crystal & space group & case & method & result \\
\hline
cadmium magnesium zinc telluride (Cd₂MgZnTe₄) & Ama2 & - & PET-OMat-S (machine-learned potential) & E_form -0.56 eV per atom \\
NiAs-type SnCu & P63/mmc & +1% uniaxial strain along [0001] & PET-MAD-S 1.6 (machine-learned potential) & frequency of the lowest Γ-point optical mode (negative values denote imaginary frequencies) 99.27 1/cm \\
CuH₂NaO₂ & C2 & - & WC & calculated electronic band gap 0.00 eV \\
BGa₃In₂Sb₆ & P3m1 & - & PBE & E_form 0.07 eV per atom \\